Q: What does MACE-MPA-0 (machine-learned potential) give for Ga$_2$ScAl$_3$B$_2$N$_8$ (space group Cm, No. 8)?
A: The bulk modulus K is 194 GPa.

Task: estimate the SevenNet-0 (machine-learned potential) result for In$_2$AlGaO$_6$ (space group R3, No. 146).
Answer: bulk modulus K 156 GPa

Q: What does MACE-MPA-0 (machine-learned potential) give for SnZnMgGeO6 (space group R3, no. 146)?
A: The bulk modulus K is 155 GPa.

Task: estimate the SevenNet-0 (machine-learned potential) result for Mg$_4$Zn$_3$O$_7$ (space group R3m, No. 160).
Answer: bulk modulus K 154 GPa